Relaxed structures from a DFT study of Ta at the Σ7 (321)[-111] symmetric tilt grain boundary in fcc Rh

They can include metastable forms and reference structures, such as a clean host or a free molecule. Learned potentials proposed many of the starting structures, and made any amorphous part.

A slab (Rh143Ta, net moment 12.1 μB), relaxed in r2SCAN with the first 24 atoms held:
144
Lattice="8.7772 -4.1051 0 2.1943 8.2103 0 0 0 36.84" pbc="T T F"
Rh 3.808 -0.15 16.514
Rh 1.614 3.955 16.514
Rh 8.196 3.955 16.514
Rh 6.025 -1.67 17.04
Rh 3.83 2.435 17.04
Rh 10.413 2.435 17.04
Rh 8.342 -2.913 17.57
Rh 6.148 1.192 17.57
Rh 3.953 5.297 17.57
Rh 1.571 -0.426 17.893
Rh 8.153 -0.427 17.893
Rh 5.959 3.678 17.893
Rh 4.862 -0.426 18.942
Rh 2.667 3.678 18.942
Rh 9.25 3.678 18.942
Rh 2.856 1.192 19.265
Rh 9.439 1.192 19.265
Rh 7.245 5.297 19.265
Rh 9.316 -1.67 19.795
Rh 7.122 2.435 19.795
Rh 4.927 6.54 19.795
Rh 0.517 -0.15 20.321
Rh 7.099 -0.15 20.321
Rh 4.905 3.955 20.321
Rh 1.697 0.467 6.492
Rh 8.28 0.467 6.492
Rh 6.085 4.572 6.492
Rh 3.846 -1.025 6.951
Rh 1.652 3.08 6.951
Rh 8.235 3.08 6.951
Rh 6.038 -2.503 7.415
Rh 3.843 1.603 7.415
Rh 1.649 5.708 7.415
Rh 6.042 0.14 7.868
Rh 3.848 4.245 7.868
Rh 10.431 4.245 7.868
Rh 8.214 -1.348 8.345
Rh 6.02 2.757 8.345
Rh 3.825 6.862 8.345
Rh 1.636 1.313 8.911
Rh 8.219 1.313 8.911
Rh 6.024 5.418 8.911
Rh 3.849 -0.137 9.418
Rh 1.655 3.968 9.418
Rh 8.238 3.968 9.418
Rh 6.047 -1.598 9.921
Rh 3.853 2.508 9.922
Rh 10.436 2.508 9.922
Rh 8.238 -3.061 10.416
Rh 6.043 1.044 10.416
Rh 3.849 5.149 10.416
Rh 1.642 -0.428 10.938
Rh 8.225 -0.428 10.938
Rh 6.031 3.677 10.938
Rh 1.642 2.211 11.424
Rh 8.225 2.211 11.424
Rh 6.031 6.316 11.424
Rh 3.842 0.739 11.919
Rh 1.648 4.844 11.919
Rh 8.231 4.844 11.919
Rh 6.029 -0.746 12.453
Rh 3.834 3.359 12.454
Rh 10.417 3.359 12.454
Rh 8.234 -2.212 12.944
Rh 6.04 1.893 12.944
Rh 3.846 5.998 12.944
Rh 1.652 0.436 13.453
Rh 8.235 0.436 13.453
Rh 6.04 4.541 13.453
Rh 3.846 -1.023 13.973
Rh 1.652 3.082 13.973
Rh 8.235 3.082 13.972
Rh 6.037 -2.489 14.482
Rh 3.843 1.616 14.483
Rh 1.649 5.722 14.482
Rh 6.024 0.14 15.004
Rh 3.83 4.246 15.003
Rh 10.412 4.246 15.004
Rh 8.221 -1.332 15.466
Rh 6.027 2.773 15.466
Rh 3.832 6.878 15.466
Rh 1.653 1.333 15.987
Rh 8.236 1.333 15.987
Rh 6.041 5.438 15.987
Rh 7.138 -2.774 20.848
Rh 4.944 1.335 20.845
Rh 2.75 5.438 20.847
Rh 4.93 -1.334 21.367
Rh 2.735 2.776 21.369
Rh 9.315 2.773 21.368
Rh 2.739 0.143 21.836
Rh 9.316 0.142 21.835
Rh 7.12 4.246 21.832
Rh 7.134 1.618 22.348
Rh 0.552 1.617 22.354
Rh 4.939 5.721 22.357
Rh 2.75 7.196 22.844
Rh 7.14 -1.026 22.858
Rh 4.94 3.084 22.867
Rh 4.947 0.436 23.38
Rh 2.746 4.542 23.386
Rh 9.332 4.538 23.387
Rh 4.942 -2.212 23.895
Rh 2.747 1.874 23.879
Rh 9.33 1.892 23.895
Rh 2.738 -0.748 24.389
Rh 9.324 -0.741 24.383
Rh 7.124 3.357 24.386
Rh 0.552 0.741 24.925
Rh 7.118 0.736 24.896
Rh 4.934 4.843 24.921
Rh 7.134 -1.893 25.411
Rh 4.931 2.215 25.417
Rh 2.739 6.318 25.411
Rh 4.948 -0.415 25.89
Rh 2.738 3.686 25.906
Rh 9.325 3.669 25.9
Rh 2.749 1.04 26.423
Rh 9.345 1.047 26.438
Rh 7.139 5.145 26.419
Rh 9.339 -1.565 26.914
Rh 7.167 2.493 26.914
Rh 4.941 6.604 26.921
Rh 0.555 -0.146 27.438
Rh 7.135 -0.139 27.421
Rh 4.93 3.969 27.426
Rh 7.118 -2.789 27.925
Rh 4.928 1.31 27.924
Ta 2.762 5.437 28.026
Rh 4.919 -1.348 28.474
Rh 2.723 2.757 28.483
Rh 9.312 2.768 28.494
Rh 2.738 0.109 28.988
Rh 9.314 0.133 28.974
Rh 7.12 4.251 28.971
Rh 0.54 1.615 29.414
Rh 7.128 1.603 29.416
Rh 4.951 5.715 29.471
Rh 7.081 -1.039 29.904
Rh 4.935 3.081 29.89
Rh 2.751 7.211 29.935
Rh 4.968 0.467 30.344
Rh 9.331 4.594 30.349
Rh 2.785 4.534 30.392

A slab (Rh143Ta, net moment 12 μB), relaxed in r2SCAN with the first 24 atoms held:
144
Lattice="8.7772 -4.1051 0 2.1943 8.2103 0 0 0 36.84" pbc="T T F"
Rh 3.808 -0.15 16.514
Rh 1.614 3.955 16.514
Rh 8.196 3.955 16.514
Rh 6.025 -1.67 17.04
Rh 3.83 2.435 17.04
Rh 10.413 2.435 17.04
Rh 8.342 -2.913 17.57
Rh 6.148 1.192 17.57
Rh 3.953 5.297 17.57
Rh 1.571 -0.426 17.893
Rh 8.153 -0.427 17.893
Rh 5.959 3.678 17.893
Rh 4.862 -0.426 18.942
Rh 2.667 3.678 18.942
Rh 9.25 3.678 18.942
Rh 2.856 1.192 19.265
Rh 9.439 1.192 19.265
Rh 7.245 5.297 19.265
Rh 9.316 -1.67 19.795
Rh 7.122 2.435 19.795
Rh 4.927 6.54 19.795
Rh 0.517 -0.15 20.321
Rh 7.099 -0.15 20.321
Rh 4.905 3.955 20.321
Rh 1.696 0.467 6.492
Rh 8.279 0.467 6.491
Rh 6.085 4.572 6.492
Rh 3.846 -1.025 6.951
Rh 1.652 3.08 6.95
Rh 8.235 3.08 6.95
Rh 6.037 -2.503 7.414
Rh 3.843 1.602 7.414
Rh 1.649 5.708 7.414
Rh 6.042 0.14 7.868
Rh 3.848 4.245 7.868
Rh 10.431 4.245 7.868
Rh 8.214 -1.349 8.344
Rh 6.02 2.757 8.345
Rh 3.825 6.862 8.345
Rh 1.636 1.313 8.91
Rh 8.218 1.313 8.91
Rh 6.024 5.418 8.91
Rh 3.849 -0.137 9.418
Rh 1.655 3.968 9.418
Rh 8.238 3.968 9.418
Rh 6.047 -1.598 9.921
Rh 3.853 2.507 9.921
Rh 10.436 2.507 9.921
Rh 8.238 -3.061 10.416
Rh 6.043 1.044 10.416
Rh 3.849 5.149 10.416
Rh 1.642 -0.428 10.938
Rh 8.225 -0.428 10.938
Rh 6.031 3.677 10.938
Rh 1.642 2.211 11.424
Rh 8.225 2.211 11.424
Rh 6.031 6.316 11.424
Rh 3.842 0.738 11.919
Rh 1.648 4.844 11.919
Rh 8.231 4.844 11.919
Rh 6.029 -0.746 12.453
Rh 3.835 3.359 12.453
Rh 10.417 3.359 12.453
Rh 8.234 -2.213 12.944
Rh 6.04 1.893 12.944
Rh 3.846 5.998 12.944
Rh 1.652 0.436 13.453
Rh 8.235 0.436 13.453
Rh 6.04 4.541 13.453
Rh 3.846 -1.023 13.973
Rh 1.652 3.082 13.972
Rh 8.235 3.082 13.972
Rh 6.038 -2.489 14.482
Rh 3.843 1.616 14.482
Rh 1.649 5.721 14.482
Rh 6.024 0.14 15.004
Rh 3.83 4.245 15.003
Rh 10.412 4.245 15.004
Rh 8.221 -1.332 15.466
Rh 6.027 2.773 15.466
Rh 3.832 6.878 15.466
Rh 1.653 1.333 15.987
Rh 8.236 1.332 15.986
Rh 6.041 5.438 15.988
Rh 7.138 -2.769 20.844
Rh 4.942 1.332 20.848
Rh 2.751 5.435 20.848
Rh 4.932 -1.331 21.372
Rh 2.736 2.772 21.37
Rh 9.327 2.775 21.371
Rh 2.733 0.142 21.828
Rh 9.314 0.139 21.836
Rh 7.121 4.247 21.83
Rh 7.14 1.627 22.326
Rh 0.549 1.617 22.356
Rh 4.942 5.719 22.351
Rh 7.136 -1.021 22.867
Rh 4.944 3.08 22.867
Rh 2.75 7.186 22.861
Rh 4.941 0.435 23.387
Rh 2.747 4.54 23.39
Rh 9.329 4.523 23.369
Rh 4.946 -2.21 23.891
Rh 2.75 1.892 23.899
Rh 9.331 1.89 23.898
Rh 2.722 -0.75 24.367
Rh 9.317 -0.747 24.386
Rh 7.13 3.362 24.385
Rh 0.551 0.74 24.92
Rh 7.135 0.742 24.914
Rh 4.945 4.844 24.922
Rh 7.13 -1.892 25.411
Rh 4.939 2.208 25.417
Rh 2.759 6.33 25.407
Rh 4.949 -0.424 25.91
Rh 2.739 3.674 25.905
Rh 9.322 3.675 25.907
Rh 2.775 1.032 26.422
Rh 9.323 1.035 26.429
Rh 7.144 5.18 26.418
Rh 9.329 -1.597 26.918
Rh 7.145 2.511 26.925
Rh 4.947 6.614 26.921
Rh 0.561 -0.141 27.42
Rh 4.943 3.972 27.426
Ta 7.14 -0.133 27.489
Rh 7.115 -2.79 27.935
Rh 4.937 1.314 27.941
Rh 2.731 5.411 27.93
Rh 4.908 -1.34 28.498
Rh 9.309 2.719 28.515
Rh 2.702 2.768 28.511
Rh 2.74 0.146 28.966
Rh 9.342 0.133 28.988
Rh 7.135 4.253 28.96
Rh 0.536 1.61 29.43
Rh 4.925 5.698 29.444
Rh 7.14 1.598 29.459
Rh 7.126 -1.037 29.915
Rh 4.939 3.086 29.893
Rh 2.747 7.181 29.888
Rh 9.374 4.528 30.341
Rh 4.981 0.472 30.357
Rh 2.838 4.579 30.375

A slab (Rh143Ta, net moment 10.3 μB), relaxed in r2SCAN with the first 24 atoms held:
144
Lattice="8.7772 -4.1051 0 2.1943 8.2103 0 0 0 36.84" pbc="T T F"
Rh 3.808 -0.15 16.514
Rh 1.614 3.955 16.514
Rh 8.196 3.955 16.514
Rh 6.025 -1.67 17.04
Rh 3.83 2.435 17.04
Rh 10.413 2.435 17.04
Rh 8.342 -2.913 17.57
Rh 6.148 1.192 17.57
Rh 3.953 5.297 17.57
Rh 1.571 -0.426 17.893
Rh 8.153 -0.427 17.893
Rh 5.959 3.678 17.893
Rh 4.862 -0.426 18.942
Rh 2.667 3.678 18.942
Rh 9.25 3.678 18.942
Rh 2.856 1.192 19.265
Rh 9.439 1.192 19.265
Rh 7.245 5.297 19.265
Rh 9.316 -1.67 19.795
Rh 7.122 2.435 19.795
Rh 4.927 6.54 19.795
Rh 0.517 -0.15 20.321
Rh 7.099 -0.15 20.321
Rh 4.905 3.955 20.321
Rh 1.698 0.466 6.492
Rh 8.28 0.466 6.492
Rh 6.086 4.571 6.492
Rh 3.848 -1.026 6.951
Rh 1.653 3.079 6.951
Rh 8.236 3.079 6.951
Rh 6.039 -2.503 7.415
Rh 3.844 1.602 7.415
Rh 1.65 5.707 7.415
Rh 6.043 0.139 7.869
Rh 3.849 4.245 7.869
Rh 10.432 4.245 7.869
Rh 8.215 -1.349 8.345
Rh 6.021 2.756 8.345
Rh 3.826 6.861 8.345
Rh 1.637 1.312 8.911
Rh 8.22 1.312 8.911
Rh 6.025 5.417 8.911
Rh 3.85 -0.137 9.418
Rh 1.656 3.968 9.418
Rh 8.239 3.968 9.418
Rh 6.048 -1.598 9.922
Rh 3.854 2.507 9.922
Rh 10.437 2.507 9.922
Rh 8.238 -3.062 10.416
Rh 6.044 1.043 10.416
Rh 3.85 5.149 10.416
Rh 1.643 -0.428 10.939
Rh 8.226 -0.428 10.939
Rh 6.032 3.677 10.939
Rh 1.643 2.21 11.424
Rh 8.226 2.211 11.424
Rh 6.032 6.316 11.424
Rh 3.843 0.738 11.919
Rh 1.649 4.843 11.919
Rh 8.231 4.843 11.919
Rh 6.029 -0.746 12.454
Rh 3.835 3.359 12.454
Rh 10.418 3.359 12.454
Rh 8.235 -2.213 12.944
Rh 6.04 1.892 12.944
Rh 3.846 5.998 12.944
Rh 1.652 0.436 13.453
Rh 8.235 0.436 13.453
Rh 6.041 4.541 13.453
Rh 3.847 -1.023 13.973
Rh 1.652 3.082 13.972
Rh 8.235 3.082 13.973
Rh 6.038 -2.489 14.482
Rh 3.843 1.616 14.482
Rh 1.649 5.722 14.482
Rh 6.024 0.14 15.004
Rh 3.83 4.245 15.004
Rh 10.412 4.245 15.004
Rh 8.221 -1.333 15.466
Rh 6.027 2.772 15.466
Rh 3.832 6.878 15.466
Rh 1.653 1.332 15.986
Rh 8.236 1.332 15.987
Rh 6.041 5.438 15.987
Rh 7.139 -2.773 20.847
Rh 2.749 5.439 20.844
Rh 4.943 1.332 20.851
Rh 4.929 -1.333 21.367
Rh 2.736 2.769 21.37
Rh 9.317 2.771 21.37
Rh 2.732 0.139 21.834
Rh 9.314 0.138 21.832
Rh 7.121 4.242 21.83
Rh 0.554 1.615 22.357
Rh 7.134 1.614 22.354
Rh 4.945 5.722 22.357
Rh 7.139 -1.025 22.858
Rh 4.941 3.081 22.868
Rh 2.748 7.185 22.864
Rh 4.941 0.434 23.386
Rh 2.751 4.549 23.357
Rh 9.333 4.535 23.38
Rh 4.945 -2.215 23.89
Rh 2.748 1.896 23.899
Rh 9.333 1.887 23.896
Rh 2.734 -0.764 24.372
Rh 9.325 -0.747 24.387
Rh 7.124 3.354 24.385
Rh 0.552 0.735 24.919
Rh 7.132 0.731 24.922
Rh 4.938 4.835 24.923
Rh 7.115 -1.903 25.394
Rh 4.932 2.203 25.421
Rh 2.739 6.311 25.424
Rh 4.931 -0.43 25.901
Rh 2.74 3.672 25.917
Rh 9.325 3.673 25.898
Rh 2.752 1.048 26.423
Rh 9.336 1.034 26.427
Rh 7.153 5.159 26.413
Rh 9.35 -1.598 26.927
Rh 7.145 2.501 26.916
Rh 4.951 6.608 26.915
Rh 7.158 -0.159 27.417
Rh 0.561 -0.112 27.429
Rh 4.938 3.96 27.42
Rh 7.122 -2.795 27.925
Rh 4.925 1.304 27.937
Rh 2.727 5.407 27.951
Rh 4.913 -1.353 28.487
Rh 9.302 2.755 28.489
Ta 2.757 2.763 28.574
Rh 7.144 4.247 28.948
Rh 2.731 0.139 28.973
Rh 9.311 0.133 28.964
Rh 7.109 1.608 29.429
Rh 4.926 5.658 29.444
Rh 0.563 1.593 29.453
Rh 7.123 -1.03 29.884
Rh 4.961 3.075 29.924
Rh 2.736 7.207 29.884
Rh 9.319 4.563 30.348
Rh 4.964 0.46 30.351
Rh 2.778 4.531 30.391

A slab (Rh143Ta, net moment 10.3 μB), relaxed in r2SCAN with the first 24 atoms held:
144
Lattice="8.7772 -4.1051 0 2.1943 8.2103 0 0 0 36.84" pbc="T T F"
Rh 3.808 -0.15 16.514
Rh 1.614 3.955 16.514
Rh 8.196 3.955 16.514
Rh 6.025 -1.67 17.04
Rh 3.83 2.435 17.04
Rh 10.413 2.435 17.04
Rh 8.342 -2.913 17.57
Rh 6.148 1.192 17.57
Rh 3.953 5.297 17.57
Rh 1.571 -0.426 17.893
Rh 8.153 -0.427 17.893
Rh 5.959 3.678 17.893
Rh 4.862 -0.426 18.942
Rh 2.667 3.678 18.942
Rh 9.25 3.678 18.942
Rh 2.856 1.192 19.265
Rh 9.439 1.192 19.265
Rh 7.245 5.297 19.265
Rh 9.316 -1.67 19.795
Rh 7.122 2.435 19.795
Rh 4.927 6.54 19.795
Rh 0.517 -0.15 20.321
Rh 7.099 -0.15 20.321
Rh 4.905 3.955 20.321
Rh 1.698 0.466 6.493
Rh 8.28 0.466 6.493
Rh 6.086 4.571 6.493
Rh 3.848 -1.026 6.951
Rh 1.653 3.079 6.951
Rh 8.236 3.079 6.951
Rh 6.039 -2.503 7.415
Rh 3.844 1.602 7.415
Rh 1.65 5.707 7.415
Rh 6.043 0.14 7.869
Rh 3.849 4.245 7.869
Rh 10.432 4.245 7.869
Rh 8.215 -1.349 8.345
Rh 6.021 2.756 8.345
Rh 3.826 6.861 8.345
Rh 1.637 1.312 8.911
Rh 8.22 1.312 8.911
Rh 6.025 5.418 8.911
Rh 3.85 -0.137 9.418
Rh 1.656 3.968 9.418
Rh 8.239 3.968 9.418
Rh 6.048 -1.598 9.922
Rh 3.854 2.507 9.922
Rh 10.437 2.507 9.922
Rh 8.239 -3.061 10.416
Rh 6.044 1.044 10.416
Rh 3.85 5.149 10.416
Rh 1.643 -0.428 10.939
Rh 8.226 -0.428 10.939
Rh 6.032 3.677 10.939
Rh 1.643 2.211 11.424
Rh 8.226 2.211 11.424
Rh 6.031 6.316 11.424
Rh 3.843 0.738 11.919
Rh 1.648 4.843 11.919
Rh 8.231 4.843 11.919
Rh 6.029 -0.746 12.454
Rh 3.835 3.359 12.454
Rh 10.418 3.359 12.454
Rh 8.235 -2.212 12.944
Rh 6.041 1.893 12.944
Rh 3.846 5.998 12.944
Rh 1.652 0.436 13.453
Rh 8.235 0.436 13.453
Rh 6.041 4.541 13.453
Rh 3.847 -1.023 13.972
Rh 1.652 3.082 13.972
Rh 8.235 3.082 13.973
Rh 6.038 -2.489 14.482
Rh 3.844 1.616 14.482
Rh 1.649 5.722 14.482
Rh 6.024 0.14 15.004
Rh 3.83 4.245 15.004
Rh 10.413 4.246 15.004
Rh 8.221 -1.333 15.466
Rh 6.027 2.772 15.466
Rh 3.832 6.878 15.466
Rh 1.653 1.333 15.987
Rh 8.236 1.332 15.987
Rh 6.042 5.438 15.987
Rh 4.943 1.334 20.846
Rh 7.138 -2.771 20.85
Rh 2.751 5.44 20.854
Rh 4.93 -1.332 21.37
Rh 2.733 2.775 21.371
Rh 9.316 2.774 21.362
Rh 2.731 0.142 21.829
Rh 9.313 0.139 21.835
Rh 7.119 4.244 21.831
Rh 0.55 1.619 22.355
Rh 7.131 1.615 22.355
Rh 4.941 5.719 22.351
Rh 7.14 -1.021 22.869
Rh 4.942 3.081 22.862
Rh 2.751 7.185 22.862
Rh 4.942 0.436 23.377
Rh 2.747 4.54 23.391
Rh 9.33 4.542 23.383
Rh 4.944 -2.218 23.89
Rh 2.743 1.894 23.894
Rh 9.331 1.902 23.867
Rh 2.739 -0.748 24.378
Rh 9.321 -0.745 24.395
Rh 7.128 3.355 24.387
Rh 0.549 0.713 24.898
Rh 7.136 0.74 24.922
Rh 4.939 4.841 24.92
Rh 7.135 -1.896 25.416
Rh 4.932 2.208 25.416
Rh 2.737 6.31 25.415
Rh 4.916 -0.431 25.877
Rh 2.74 3.676 25.906
Rh 9.326 3.675 25.905
Rh 2.744 1.05 26.419
Rh 7.15 5.15 26.424
Rh 9.338 1.033 26.451
Rh 9.333 -1.581 26.948
Rh 7.147 2.499 26.927
Rh 4.962 6.628 26.908
Rh 0.554 -0.134 27.413
Rh 7.13 -0.134 27.429
Rh 4.954 3.966 27.427
Rh 7.127 -2.756 27.943
Rh 4.929 1.295 27.923
Rh 2.748 5.416 27.925
Rh 4.906 -1.343 28.48
Rh 9.306 2.738 28.503
Rh 2.731 2.758 28.479
Rh 2.735 0.139 28.965
Ta 9.32 0.147 29.023
Rh 7.139 4.248 28.964
Rh 0.535 1.608 29.442
Rh 7.12 1.624 29.443
Rh 4.943 5.712 29.417
Rh 7.138 -1.026 29.934
Rh 4.917 3.09 29.896
Rh 2.732 7.159 29.901
Rh 4.971 0.483 30.34
Rh 9.386 4.544 30.355
Rh 2.726 4.587 30.378

A slab (Rh143Ta, net moment 0.6 μB), relaxed in r2SCAN with the first 24 atoms held:
144
Lattice="8.7772 -4.1051 0 2.1943 8.2103 0 0 0 36.84" pbc="T T F"
Rh 3.808 -0.15 16.514
Rh 1.614 3.955 16.514
Rh 8.196 3.955 16.514
Rh 6.025 -1.67 17.04
Rh 3.83 2.435 17.04
Rh 10.413 2.435 17.04
Rh 8.342 -2.913 17.57
Rh 6.148 1.192 17.57
Rh 3.953 5.297 17.57
Rh 1.571 -0.426 17.893
Rh 8.153 -0.427 17.893
Rh 5.959 3.678 17.893
Rh 4.862 -0.426 18.942
Rh 2.667 3.678 18.942
Rh 9.25 3.678 18.942
Rh 2.856 1.192 19.265
Rh 9.439 1.192 19.265
Rh 7.245 5.297 19.265
Rh 9.316 -1.67 19.795
Rh 7.122 2.435 19.795
Rh 4.927 6.54 19.795
Rh 0.517 -0.15 20.321
Rh 7.099 -0.15 20.321
Rh 4.905 3.955 20.321
Rh 1.697 0.467 6.492
Rh 8.28 0.467 6.492
Rh 6.085 4.572 6.492
Rh 3.846 -1.025 6.951
Rh 1.652 3.08 6.951
Rh 8.235 3.08 6.951
Rh 6.038 -2.503 7.415
Rh 3.843 1.603 7.415
Rh 1.649 5.708 7.415
Rh 6.042 0.14 7.868
Rh 3.848 4.245 7.868
Rh 10.431 4.245 7.868
Rh 8.214 -1.348 8.345
Rh 6.02 2.757 8.345
Rh 3.825 6.862 8.345
Rh 1.636 1.313 8.911
Rh 8.219 1.313 8.911
Rh 6.024 5.418 8.911
Rh 3.849 -0.137 9.418
Rh 1.655 3.968 9.418
Rh 8.238 3.968 9.418
Rh 6.047 -1.598 9.921
Rh 3.853 2.508 9.922
Rh 10.436 2.508 9.922
Rh 8.238 -3.061 10.416
Rh 6.043 1.044 10.416
Rh 3.849 5.149 10.416
Rh 1.642 -0.428 10.938
Rh 8.225 -0.428 10.938
Rh 6.031 3.677 10.938
Rh 1.642 2.211 11.424
Rh 8.225 2.211 11.424
Rh 6.031 6.316 11.424
Rh 3.842 0.739 11.919
Rh 1.648 4.844 11.919
Rh 8.231 4.844 11.919
Rh 6.029 -0.746 12.453
Rh 3.834 3.359 12.454
Rh 10.417 3.359 12.454
Rh 8.234 -2.212 12.944
Rh 6.04 1.893 12.944
Rh 3.846 5.998 12.944
Rh 1.652 0.436 13.453
Rh 8.235 0.436 13.453
Rh 6.04 4.541 13.453
Rh 3.846 -1.023 13.973
Rh 1.652 3.082 13.973
Rh 8.235 3.082 13.972
Rh 6.037 -2.489 14.482
Rh 3.843 1.616 14.483
Rh 1.649 5.722 14.482
Rh 6.024 0.14 15.004
Rh 3.83 4.246 15.003
Rh 10.412 4.246 15.004
Rh 8.221 -1.332 15.466
Rh 6.027 2.773 15.466
Rh 3.832 6.878 15.466
Rh 1.653 1.333 15.987
Rh 8.236 1.333 15.987
Rh 6.041 5.438 15.987
Rh 7.138 -2.774 20.848
Rh 4.944 1.335 20.845
Rh 2.75 5.438 20.847
Rh 4.93 -1.334 21.367
Rh 2.735 2.776 21.369
Rh 9.315 2.773 21.368
Rh 2.739 0.143 21.836
Rh 9.316 0.142 21.835
Rh 7.12 4.246 21.832
Rh 7.134 1.618 22.348
Rh 0.552 1.617 22.354
Rh 4.939 5.721 22.357
Rh 2.75 7.196 22.844
Rh 7.14 -1.026 22.858
Rh 4.94 3.084 22.867
Rh 4.947 0.436 23.38
Rh 2.746 4.542 23.386
Rh 9.332 4.538 23.387
Rh 4.942 -2.212 23.895
Rh 2.747 1.874 23.879
Rh 9.33 1.892 23.895
Rh 2.738 -0.748 24.389
Rh 9.324 -0.741 24.383
Rh 7.124 3.357 24.386
Rh 0.552 0.741 24.925
Rh 7.118 0.736 24.896
Rh 4.934 4.843 24.921
Rh 7.134 -1.893 25.411
Rh 4.931 2.215 25.417
Rh 2.739 6.318 25.411
Rh 4.948 -0.415 25.89
Rh 2.738 3.686 25.906
Rh 9.325 3.669 25.9
Rh 2.749 1.04 26.423
Rh 9.345 1.047 26.438
Rh 7.139 5.145 26.419
Rh 9.339 -1.565 26.914
Rh 7.167 2.493 26.914
Rh 4.941 6.604 26.921
Rh 0.555 -0.146 27.438
Rh 7.135 -0.139 27.421
Rh 4.93 3.969 27.426
Rh 7.118 -2.789 27.925
Rh 4.928 1.31 27.924
Ta 2.762 5.437 28.026
Rh 4.919 -1.348 28.474
Rh 2.723 2.757 28.483
Rh 9.312 2.768 28.494
Rh 2.738 0.109 28.988
Rh 9.314 0.133 28.974
Rh 7.12 4.251 28.971
Rh 0.54 1.615 29.414
Rh 7.128 1.603 29.416
Rh 4.951 5.715 29.471
Rh 7.081 -1.039 29.904
Rh 4.935 3.081 29.89
Rh 2.751 7.211 29.935
Rh 4.968 0.467 30.344
Rh 9.331 4.594 30.349
Rh 2.785 4.534 30.392

A slab (Rh143Ta, net moment 0.8 μB), relaxed in r2SCAN with the first 24 atoms held:
144
Lattice="8.7772 -4.1051 0 2.1943 8.2103 0 0 0 36.84" pbc="T T F"
Rh 3.808 -0.15 16.514
Rh 1.614 3.955 16.514
Rh 8.196 3.955 16.514
Rh 6.025 -1.67 17.04
Rh 3.83 2.435 17.04
Rh 10.413 2.435 17.04
Rh 8.342 -2.913 17.57
Rh 6.148 1.192 17.57
Rh 3.953 5.297 17.57
Rh 1.571 -0.426 17.893
Rh 8.153 -0.427 17.893
Rh 5.959 3.678 17.893
Rh 4.862 -0.426 18.942
Rh 2.667 3.678 18.942
Rh 9.25 3.678 18.942
Rh 2.856 1.192 19.265
Rh 9.439 1.192 19.265
Rh 7.245 5.297 19.265
Rh 9.316 -1.67 19.795
Rh 7.122 2.435 19.795
Rh 4.927 6.54 19.795
Rh 0.517 -0.15 20.321
Rh 7.099 -0.15 20.321
Rh 4.905 3.955 20.321
Rh 1.696 0.467 6.492
Rh 8.279 0.467 6.491
Rh 6.085 4.572 6.492
Rh 3.846 -1.025 6.951
Rh 1.652 3.08 6.95
Rh 8.235 3.08 6.95
Rh 6.037 -2.503 7.414
Rh 3.843 1.602 7.414
Rh 1.649 5.708 7.414
Rh 6.042 0.14 7.868
Rh 3.848 4.245 7.868
Rh 10.431 4.245 7.868
Rh 8.214 -1.349 8.344
Rh 6.02 2.757 8.345
Rh 3.825 6.862 8.345
Rh 1.636 1.313 8.91
Rh 8.218 1.313 8.91
Rh 6.024 5.418 8.91
Rh 3.849 -0.137 9.418
Rh 1.655 3.968 9.418
Rh 8.238 3.968 9.418
Rh 6.047 -1.598 9.921
Rh 3.853 2.507 9.921
Rh 10.436 2.507 9.921
Rh 8.238 -3.061 10.416
Rh 6.043 1.044 10.416
Rh 3.849 5.149 10.416
Rh 1.642 -0.428 10.938
Rh 8.225 -0.428 10.938
Rh 6.031 3.677 10.938
Rh 1.642 2.211 11.424
Rh 8.225 2.211 11.424
Rh 6.031 6.316 11.424
Rh 3.842 0.738 11.919
Rh 1.648 4.844 11.919
Rh 8.231 4.844 11.919
Rh 6.029 -0.746 12.453
Rh 3.835 3.359 12.453
Rh 10.417 3.359 12.453
Rh 8.234 -2.213 12.944
Rh 6.04 1.893 12.944
Rh 3.846 5.998 12.944
Rh 1.652 0.436 13.453
Rh 8.235 0.436 13.453
Rh 6.04 4.541 13.453
Rh 3.846 -1.023 13.973
Rh 1.652 3.082 13.972
Rh 8.235 3.082 13.972
Rh 6.038 -2.489 14.482
Rh 3.843 1.616 14.482
Rh 1.649 5.721 14.482
Rh 6.024 0.14 15.004
Rh 3.83 4.245 15.003
Rh 10.412 4.245 15.004
Rh 8.221 -1.332 15.466
Rh 6.027 2.773 15.466
Rh 3.832 6.878 15.466
Rh 1.653 1.333 15.987
Rh 8.236 1.332 15.986
Rh 6.041 5.438 15.988
Rh 7.138 -2.769 20.844
Rh 4.942 1.332 20.848
Rh 2.751 5.435 20.848
Rh 4.932 -1.331 21.372
Rh 2.736 2.772 21.37
Rh 9.327 2.775 21.371
Rh 2.733 0.142 21.828
Rh 9.314 0.139 21.836
Rh 7.121 4.247 21.83
Rh 7.14 1.627 22.326
Rh 0.549 1.617 22.356
Rh 4.942 5.719 22.351
Rh 7.136 -1.021 22.867
Rh 4.944 3.08 22.867
Rh 2.75 7.186 22.861
Rh 4.941 0.435 23.387
Rh 2.747 4.54 23.39
Rh 9.329 4.523 23.369
Rh 4.946 -2.21 23.891
Rh 2.75 1.892 23.899
Rh 9.331 1.89 23.898
Rh 2.722 -0.75 24.367
Rh 9.317 -0.747 24.386
Rh 7.13 3.362 24.385
Rh 0.551 0.74 24.92
Rh 7.135 0.742 24.914
Rh 4.945 4.844 24.922
Rh 7.13 -1.892 25.411
Rh 4.939 2.208 25.417
Rh 2.759 6.33 25.407
Rh 4.949 -0.424 25.91
Rh 2.739 3.674 25.905
Rh 9.322 3.675 25.907
Rh 2.775 1.032 26.422
Rh 9.323 1.035 26.429
Rh 7.144 5.18 26.418
Rh 9.329 -1.597 26.918
Rh 7.145 2.511 26.925
Rh 4.947 6.614 26.921
Rh 0.561 -0.141 27.42
Rh 4.943 3.972 27.426
Ta 7.14 -0.133 27.489
Rh 7.115 -2.79 27.935
Rh 4.937 1.314 27.941
Rh 2.731 5.411 27.93
Rh 4.908 -1.34 28.498
Rh 9.309 2.719 28.515
Rh 2.702 2.768 28.511
Rh 2.74 0.146 28.966
Rh 9.342 0.133 28.988
Rh 7.135 4.253 28.96
Rh 0.536 1.61 29.43
Rh 4.925 5.698 29.444
Rh 7.14 1.598 29.459
Rh 7.126 -1.037 29.915
Rh 4.939 3.086 29.893
Rh 2.747 7.181 29.888
Rh 9.374 4.528 30.341
Rh 4.981 0.472 30.357
Rh 2.838 4.579 30.375
